DFT results

According to rev-vdW-DF2, *MoCl5 → *MoCl4 + *Cl on NH*-precovered Mo(321), 10.8 NH* nm⁻² (1.11 nm² of surface per periodic cell) (remark: the saddle has no imaginary mode on a rigid slab; the layer rearranges into a higher form than its reference, and a lower one may exist) has a length of the breaking Mo-Cl bond in the transition state of 3.04 Å, a net QTAIM charge on the adsorbate in the transition state of -1.77 e and an E_ZPE(TS) − E_ZPE(IS) of -0.01 eV.